{"compound": "Ga3As2Bi", "space_group": "P1, #1", "system": "substitutional zinc impurity at the gallium site (site 5 of 6), site fraction 1/12", "method": "PBE", "remark": "doubtful", "substitution energy [eV]": 0.20}
{"compound": "tantalum titanium carbide (Ta2TiC3)", "space_group": "Immm, #71", "system": "(001) facet, film 4.7 angstroms in thickness", "method": "r2SCAN", "mean distance to the nearest neighbour [Å]": 2.164, "distance between the film's outermost nuclei [Å]": 3.156, "shortest distance between two atoms [Å]": 2.110}
{"compound": "C54 TiSi2(001)", "space_group": "Fddd, #70", "system": "film 4.2 angstroms in thickness", "method": "PBEsol", "density of states within about 0.2 eV of the Fermi level [states/eV per atom]": 0.749}
{"compound": "ZrTi3O8", "space_group": "Pm", "system": "neutral Ti interstitial, 24-atom cell, from the pure elements", "method": "PBEsol", "formation energy [eV]": 0.43}